Al2CO (P-6m2), at 6 GPa by r²SCAN -> lowest zone-center optical phonon frequency (negative if imaginary) 335.3 cm-1
Zn2HgS2Se (Cm) by Stillinger-Weber (force field) -> lowest zone-center optical phonon frequency (negative if imaginary) 77.68 cm-1
TiSi (Cmmm, #65), +0.5% (010) biaxial strain by optB86b-vdW -> lowest zone-center optical phonon frequency (negative if imaginary) 137.4 cm-1
Sb<sub>2</sub>Se<sub>2</sub>Te (R3m, #160), -1% (0001) biaxial strain by PBE+D3(BJ) -> lowest zone-center optical phonon frequency (negative if imaginary) 51.33 cm-1
Ba3Pb3P4S16 (C2/m) by PET-OMat-S (machine-learned potential) -> lowest zone-center optical phonon frequency (negative if imaginary) -67.38 cm-1
cotunnite TiO<sub>2</sub> by r²SCAN -> lowest zone-center optical phonon frequency (negative if imaginary) 100.1 cm-1, average ε<sub>∞</sub> 8.658, static refractive index n(0) averaged over directions 2.942 [measured: TiO2 (phase not stated): refractive index = 2.5 (white pigment); TiO2 (rutile, P42/mnm): electronic permittivity = 7.33 (low temperature)]
B1 KF, +2.4% biaxial strain in (001), no Poisson relaxation by PBEsol+D3(BJ) -> lowest zone-center optical phonon frequency (negative if imaginary) 165.5 cm-1
PtPdSi (F-43m), -1.5% uniaxial strain along [001] by GGA-PBE -> lowest zone-center optical phonon frequency (negative if imaginary) 163.0 cm-1
Pb<sub>2</sub>SiC (R3m, #160) by MACE-MPA-0 (machine-learned potential) (remark: doubtful: it relaxed to a cell whose proportions differ from the given one's by over 8%) -> lowest zone-center optical phonon frequency (negative if imaginary) 40.47 cm-1
ordered In<sub>0.5</sub>Ga<sub>0.5</sub>As (P3m1, #156) by GFN1-xTB (tight binding) -> lowest zone-center optical phonon frequency (negative if imaginary) 11.80 cm-1
HfPtGe<sub>2</sub> (Pmn2<sub>1</sub>, #31) by PET-OMAD-S (machine-learned potential) -> lowest zone-center optical phonon frequency (negative if imaginary) 54.69 cm-1
2H-WSe<sub>2</sub> (P6<sub>3</sub>/mmc, #194), +1.2% (0001) biaxial strain by PBE+D3(BJ) -> lowest zone-center optical phonon frequency (negative if imaginary) 25.19 cm-1, average ε<sub>∞</sub> 13.18, static refractive index n(0) averaged over directions 3.630 [measured: unstrained WSe2 (P63/mmc): refractive index = 4.5]